| Formula | Symmetry | Method | Volume per atom [Å^3/atom] |
|---|---|---|---|
| Mo1 Te4 W1 | Pmn21, no. 31 | PBE+D3(BJ) | 24.3 |
| Cd5 S1 Se4 | R3m, no. 160 | Stillinger-Weber (force field) | 27.1 |
| Ge1 Sn1 | Imm2, no. 44 | SevenNet-0 (machine-learned potential) | 30.1 |
| Ge1 N4 Si2 | P21/m, no. 11 | DFT-PBE | 11.3 |